{"compound": "NaGeP", "space_group": "P3m1", "system": "neutral Kr interstitial, 72-atom cell", "method": "HSE", "computed largest energy gap near the Fermi level [eV]": 1.317, "computed energy separation between the highest filled and lowest empty states [eV]": 1.317}
{"compound": "Mo15Co", "space_group": "Pm-3m", "system": "neutral Co-on-Mo antisite (site 1 of 4), 32-atom cell, Mo-rich", "method": "GGA-PBEsol", "formation enthalpy [eV]": -0.43}
{"compound": "Ba2YMoO6 (110) surface", "space_group": "Fm-3m, no. 225", "system": "5.9 Å slab", "method": "HSE", "remark": "doubtful: it includes the strain energy of another functional's geometry", "surface energy σ [J/m²]": 1.14}
{"compound": "ZrPtIn (110) surface", "space_group": "F-43m, no. 216", "system": "11.2 Å slab", "method": "r²SCAN", "workfunction [eV]": 3.99}
{"compound": "SrMgSn", "space_group": "Pnma, no. 62", "method": "SCAN+rVV10", "computed band gap [eV]": 0.00}
{"compound": "BaSrNCl (11-20) surface", "space_group": "R3m, no. 160", "system": "15.7 Å slab", "method": "GGA-PBEsol", "surface energy σ [J/m²]": 0.59}
{"compound": "K9Ba9Sb8Te", "space_group": "R3m, no. 160", "system": "far configuration", "method": "GGA-PBEsol", "pair binding energy (negative = bound) [eV]": 0.146}
{"compound": "GeHfBr6", "space_group": "C2/m, no. 12", "method": "r2SCAN+rVV10", "average volume per atom [Å³ per atom]": 30.4}
{"compound": "In5AlP2As4", "space_group": "P3m1, no. 156", "system": "Ti(In) center (site 2 of 5), Ti doping level: 20%", "method": "r2SCAN+D3(BJ)", "M_tot per cell [μB]": 1, "largest local spin magnetic moment μ_spin [μB]": 0.863}
{"compound": "Ga3Al2P4Sb (010) surface", "space_group": "Imm2, no. 44", "system": "4.0 Å slab", "method": "HISS", "computed smallest direct gap [eV]": 1.904}
{"compound": "PtNiCu3 (010) surface", "space_group": "Imm2, no. 44", "system": "5.3 Å slab", "method": "r2SCAN+rVV10", "density of states within about 0.2 eV of the Fermi energy [states/eV per atom]": 0.684, "spin polarization near the Fermi level [%]": -26.85, "largest local spin magnetic moment μ_spin [μB]": 0.831}
{"compound": "Rb4HfTe4", "space_group": "I-42m", "system": "S substituting for Te, 1 in 16", "method": "r²SCAN", "energy of substitution [eV]": -0.71}
{"compound": "BaCuBi (110) surface", "space_group": "I4_1md, no. 109", "system": "6.6 Å slab", "method": "HISS", "electron affinity χ [eV]": 2.81}
{"compound": "Pr3Tl", "space_group": "Pm-3m, no. 221", "system": "neutral V(Tl) center, 32-site supercell", "method": "HISS", "density of states within about 0.4 eV of the Fermi energy [states/eV per atom]": 0.690, "spin polarization near the Fermi level [%]": 17.46, "largest local spin magnetic moment μ_spin [μB]": 2.439}
{"compound": "tetraarsenic triselenide (As4Se3)", "space_group": "R-3m, no. 166", "system": "Pb(As) center (3-fold site), 1 in every 28 substituted", "method": "DFT-LDA", "remark": "doubtful: it includes the strain energy of another functional's geometry", "energy of substitution [eV]": 0.27}
{"compound": "Au2Sn3", "space_group": "R-3c, no. 167", "method": "r²SCAN", "lattice parameter along the a axis [angstrom]": 7.295, "c lattice constant [angstrom]": 16.26}